DFT results

Mg2ZnO3 (space group Cc) by G0W0+BSE → refractive index at 589 nm with excitons 1.784